Computed values

At the r²SCAN level, Hf3Ni4As4 in Pm (temperature: 300) shows a τ_4ph⁻¹/τ_tot⁻¹ for heat-carrying modes (r2SCAN-BTE, T = 300 K) of 3.1 % and a Λ_50 at 300 K (phonon BTE, r2SCAN) of 50.7 nm. According to r²SCAN, Hf6NiAl2 in P-62m (temperature: 300) has a τ_4ph⁻¹/τ_tot⁻¹ for heat-carrying modes (r2SCAN-BTE, T = 300 K) of 9.3 % and a Λ_50 at 300 K (phonon BTE, r2SCAN) of 27.4 nm.